Simulation summary

When K2O (P42/mnm) is calculated with r2SCAN meta-GGA (remark: without LO-TO splitting), the ω_max(Γ) is 277 cm⁻¹.
We ran HSE06 hybrid DFT on In4 La1 Rh1 Si2 (P4/mmm) (remark: without LO-TO splitting) and found that its ω_max(Γ) is 485 cm⁻¹.
When C6HBr2N3O6 (C2) (at 4.5 GPa) is calculated with r2SCAN+D3(BJ) (remark: without LO-TO splitting), the ω_max(Γ) is 3276 cm⁻¹.
We ran SevenNet-0+D3(BJ) (machine-learned potential) on Zn2AlNSe2 (Cmc21) (remark: without LO-TO splitting) and found that its ω_max(Γ) is 669 cm⁻¹.
We ran PET-OMat-S (machine-learned potential) on In2 Ir4 Mo1 W1 (P4/mmm) (remark: without LO-TO splitting) and found that its ω_max(Γ) is 228 cm⁻¹.
When Ca2 Pb1 Sr1 Te4 (P2/m) is calculated with SevenNet-l3i5 (machine-learned potential) (remark: without LO-TO splitting), the ω_max(Γ) is 167 cm⁻¹.
We ran r2SCAN meta-GGA on Nb3CrAl2C2 (P3m1) (remark: without LO-TO splitting) and found that its ω_max(Γ) is 649 cm⁻¹.
We ran Stillinger-Weber (force field) on Hg3 S2 Se2 Zn1 (P3m1) (remark: without LO-TO splitting) and found that its ω_max(Γ) is 412 cm⁻¹.